| compound | symmetry | case | theory | remark | surface energy per unit area [J m⁻²] |
|---|---|---|---|---|---|
| tetragonal FeBi<sub>2</sub> | I4/mcm, no. 140 | (101) surface plane, 4.4 Å thick layer | hybrid DFT (HSE06) | doubtful: it includes the strain energy of another functional's geometry | 0.44 |
| tetragonal AmOCl | P4/nmm, no. 129 | (101) surface plane, 13.6 Å thick layer | DFT-PBEsol | - | 0.87 |
| orthorhombic SrN<sub>6</sub> | Fddd, no. 70 | (010) surface plane, 8.6 Å thick layer | DFT-PBEsol | - | 0.35 |
| tetragonal YIr<sub>2</sub>GaSi | P4/nmm, no. 129 | (100) surface plane, 6.1 Å thick layer | r²SCAN+SOC | - | 1.78 |
| hexagonal NbSi<sub>2</sub> | - | (11-20) surface plane, 8.7 Å thick layer | r²SCAN+SOC | doubtful: it includes the strain energy of another functional's geometry | 2.09 |
| hexagonal Ba<sub>2</sub>SrAu<sub>6</sub> | P6/mmm, no. 191 | (10-10) surface plane, 7.1 Å thick layer | DFT-PBEsol | - | 0.77 |
| tetragonal Mg<sub>2</sub>Sc<sub>2</sub>Zr | I4/mmm, no. 139 | (101) surface plane, 9.5 Å thick layer | DFT (r2SCAN) | - | 1.36 |
| monoclinic FePd<sub>2</sub>Ni<sub>6</sub> | C2/m, no. 12 | (010) surface plane, 5.3 Å thick layer | DFT-PBEsol | - | 2.45 |
| tetragonal MgNbPt<sub>2</sub> | P4/mmm, no. 123 | (110) surface plane, 6.1 Å thick layer | r²SCAN+SOC | doubtful: it includes the strain energy of another functional's geometry | 1.99 |
| tetragonal Hf<sub>4</sub>RuZn<sub>3</sub> | P4/mmm, no. 123 | (110) surface plane, 11.5 Å thick layer | hybrid DFT (HSE06) | doubtful: it includes the strain energy of another functional's geometry | 1.94 |
| hexagonal Sc<sub>4</sub>GaGeC<sub>2</sub> | P-6m2, no. 187 | (11-20) surface plane, 6.5 Å thick layer | MACE-MPA-0 (machine-learned potential) | - | 1.18 |
| orthorhombic GdRu<sub>2</sub>B<sub>2</sub> | Fddd, no. 70 | (010) surface plane, 8.9 Å thick layer | optPBE-vdW | doubtful: it includes the strain energy of another functional's geometry | 2.03 |
| orthorhombic HfAs | Cmcm, no. 63 | (001) surface plane, 10.9 Å thick layer | r²SCAN+SOC | doubtful: it includes the strain energy of another functional's geometry | 1.89 |
| tetragonal MgGeN<sub>2</sub> | I-42d, no. 122 | (110) surface plane, 6.6 Å thick layer | PET-OMAD-S (machine-learned potential) | - | 1.82 |
| MgZn4S3Te2 | R3m | (11-20) surface, 8.0 Å film | SCAN | doubtful: it includes the strain energy of another functional's geometry | 0.23 |
| orthorhombic ordered GaP<sub>0.6</sub>As<sub>0.4</sub> | Imm2, no. 44 | (100) surface plane, 7.8 Å thick layer | DFT (r2SCAN) | - | 0.82 |